First-principles data

With PBEsol, we obtain for tetragonal Fe5Si (space group P4/mmm) (remark: doubtful: it relaxed to a cell whose proportions differ from the given one's by over 8%) a V/N of 11 Å^3/atom.
Calculations on tetragonal Zr4CN (space group I-4m2) with PBEsol yield a calculated VBM–CBM gap of 0.0 eV.
With PET-OMat-S (machine-learned potential), we obtain for orthorhombic AlNi6Fe5 (space group Immm) a B0 of 159 GPa.
Calculations on TaNbNi (space group P4/nmm) with SevenNet-l3i5 (machine-learned potential) yield a B0 of 223 GPa.
With WC, we obtain for tetragonal Pd2FeMn3 (space group P4/mmm) an electronic density of states near the Fermi level (within about 0.2 eV) of 0.769 states/eV per atom, an electron spin polarization in an energy window around EF of 19.87 % and a maximum site-projected spin moment of 3.671 μ_B.
With HSE06+D3(BJ), we obtain for Bi2Te3-type indium(III) telluride (space group R-3m) (uniaxial strain ∥ [11-20]: +0.75%) an electronic density of states near the Fermi level (within about 0.2 eV) of 0.169 states/eV per atom, a strain-induced change in total energy of 0.337 meV per atom and a uniaxial stress (tension positive) of 0.481 GPa.
Calculations on trigonal Ga3BN2P2 (space group P3m1) (lattice fixed to that of Al3BN2P2) with LDA yield an electronic density of states near the Fermi level (within about 0.2 eV) of 0.051 states/eV per atom.
Calculations on orthorhombic InAl3Cu2Ag (space group Amm2) with PET-OMAD-S (machine-learned potential) yield a formation energy of 0.0 eV per atom.
Calculations on orthorhombic InZr6Hf (space group Amm2) (uniaxial strain ∥ [001]: -0.8%) with HSE06 yield a calculated VBM–CBM gap of 0.0 eV.
Calculations on K2ScH5 (space group P4/mmm) with MS2 yield a formation energy of -0.4 eV per atom.
Calculations on rhombohedral Mg7Se6Te (space group R3m) with SevenNet-l3i5 (machine-learned potential) yield a B0 of 42 GPa.
Calculations on Sr4Si3O10 (space group I4/mmm) with SevenNet-0 (machine-learned potential) yield a stiffness matrix element C44 of 103.2 GPa, a Poisson's ratio (Voigt–Reuss–Hill average) of 0.241, a polycrystalline P-wave velocity of 7.274 km/s, a transverse acoustic velocity vT in polycrystalline form of 4.250 km/s and a θD from the mean sound velocity of 631.0 K.
With PBEsol, we obtain for NiSe (space group Cmcm) a θD from the mean sound velocity of 269.9 K.
Calculations on monoclinic C4H10Se (space group P21) (pressure: 1 GPa) with LDA yield a me* of 1.06 m_e.
With r²SCAN, we obtain for tetragonal NbHfSr2Se6 (space group P4/mmm) a formation energy of -1.5 eV per atom.
Calculations on rhombohedral Hg4Mg3Se7 (space group R3m) with HLE16 yield a hole effective mass (harmonic mean over directions) of 0.299 m_e.